DFT results

Task: estimate the r2SCANh+SOC result for orthorhombic YTiNO₂ [I2₁2₁2₁].
Answer: cell volume per atom 11.4 Å3/atom

Task: estimate the hybrid DFT (HSE06) result for InGa2AlN2As2 [Pm] (at 2 GPa).
Answer: DOS within ~0.2 eV of EF 0.086 states/eV per atom

Q: What does DFT (PBEsol) give for hexagonal KAgF₂ [P6₃/mmc]?
A: The cell volume per atom is 16.2 Å3/atom.

Q: What does DFT (r2SCAN) give for Cd4BeTe5 [R3m] (+2% uniaxial strain along [0001], other dimensions held)?
A: The strain energy is 3.241 meV/atom and the uniaxial stress (+ tensile, − compressive) is 1.562 GPa.

Task: estimate the hybrid DFT (HSE06) result for hexagonal NiCu₂Sn₂ [P6̄m2] (remark: without LO-TO splitting).
Answer: ω_max(Γ) 238 cm⁻¹

Q: What does DFT (r2SCAN) give for monoclinic Zn₂ZrO₄ [C2/m]?
A: The directionally averaged hole effective mass (harmonic mean) is 1.197 m_0.

Q: What does DFT (PBEsol) give for WPt2Cu [P4/mmm]?
A: The ΘD (elastic) is 348.7 K.

Q: What does hybrid DFT (HSE06) give for MgHg3Te4 [P-43m]?
A: The mass per unit volume is 6.752 g/cm3, the average nearest-neighbor distance ⟨dNN⟩ is 2.817 angstrom, the lattice parameter a is 6.538 angstrom and the mean interatomic distance between mercury and its 4 nearest neighbouring atoms is 2.840 angstrom.

Q: What does M06-SX give for hexagonal Mg₂LaZn₃ [P6/mmm]?
A: The DOS within ~0.2 eV of EF is 0.284 states/eV per atom.

Task: estimate the DFT (r2SCAN) result for Mg6AgGa [I4/mmm].
Answer: mass per unit volume 3.275 g/cm3, average nearest-neighbor distance ⟨dNN⟩ 2.946 angstrom, lattice parameter a 4.527 angstrom, length of lattice vector c 16.00 angstrom and mean distance between the silver site and the 8 closest atoms 2.868 angstrom

Task: estimate the DFT (PBEsol) result for MgLaPd2Si [I-4m2].
Answer: elastic constant C33 122.1 GPa, elastic constant C44 22.46 GPa, ħω_p (directional average) 4.128 eV, intraband plasma frequency ωp (E ∥ ab) 4.633 eV, ωp ∥ c 2.864 eV and product of resistivity and electron mean free path, averaged over directions 14.09 10⁻¹⁶ Ω m²

Q: What does PBEsol+SOC give for hexagonal RbY₂InS₄ [P6̄m2]?
A: The ΘD (elastic) is 287.2 K.

Q: What does DD-RSH-CAM give for monoclinic lead(II) zirconate (PbZrO₃) [P2₁/m] (pressure: 8 GPa)?
A: The computed smallest direct gap is 4.495 eV.

Q: What does DFT (LDA) give for monoclinic AlInSi₂S₆ [Cm]?
A: The ω_max(Γ) of the simulation cell is 585.2 cm⁻¹.

Q: What does DFT (r2SCAN) give for rhombohedral Li₂TlAsI₆ [R3̄] (ε = +2% along [0001], all other strain components zero) (remark: without LO-TO splitting)?
A: The ω_max(Γ) is 235 cm⁻¹.

Q: What does HISS give for HgZn4Se3Te2 [R3m]?
A: The computed band-gap energy is 0.75 eV.